Calculated properties

Q: What does r²SCAN give for a Ga atom (bonded to 4 O; 2.60 Å from the defect) at interstitial H (charge -1; as a hydroxyl; nearest metals Zn at 2.4 Å, Ga at 2.6 Å, In at 2.6 Å, In at 2.7 Å and Ga at 2.9 Å) in low-density non-crystalline InGaZnO4 (mass density 5.24 g/cm³) (remark: such values missed their lab check; a learned potential made the glass; metals trap two of the electrons, and in HSE06 such forms are almost never as stable as charge +1; the sign means little, as η is near 1)?
A: The ⁷¹Ga quadrupole coupling C_Q (eQV_zz/h) is 11.0 MHz and the asymmetry parameter of the nuclear quadrupole interaction is 0.92.